With r²SCAN, we obtain for PaIrAl intermetallic in No. 189 a D(EF) with spin-orbit interaction of 0.51 per eV per atom. Calculations on Ti3P2S8 in No. 164 with r²SCAN yield a Curie temp. of 171 K, a magnetic transition temperature (MFA) of 322 K, a Curie–Weiss θ of 322 K and a magnon bandwidth of 393 meV. With r²SCAN, we obtain for lanthanum niobium rhodium arsenide (La2NbRh4As3) in No. 115 an unsigned quadrupole coupling constant (QCC) of Nb of 13.5 MHz and a highest NQR transition frequency for Nb of 2.26 MHz. Calculations on Fe3O(TeO3)3Cl in P21/c with r2SCAN+U yield an atomic volume of 14 A^3/atom. Calculations on sodium vanadium telluride (NaVTe2) in No. 12 with r2SCAN+rVV10 yield a net magnetic moment μ of 0.5 μ_B/atom. Calculations on silver molybdenum oxide (Ag6Mo10O33) in No. 2 with r²SCAN yield a hole mass mh at 14 degrees from [11−1] of 2.9 m₀, a hole mass mh at 23 degrees from [011] of 7.5 m₀ and a hole mass mh at 29 degrees from [1−10] of 24 m₀. With HSE06, we obtain for uranium tin sulfide (U2SnS6) in No. 12 a calculated Eg of 1.5 eV. Calculations on SrPd3Al5 in Cmcm with r²SCAN yield an elastic stiffness constant C44 of 20.4 GPa, an elastic stiffness constant C55 of 37.5 GPa and an elastic stiffness constant C66 of 51.9 GPa.